First-principles data

crystal  space group  system  theory  density of states N(E) averaged over approximately EF ± 0.2 eV [states/eV per atom]  average vF [10⁵ m/s]
AsTe  P63/mmc, no. 194  initial structure: NiAs type  PBE  0.608  8.440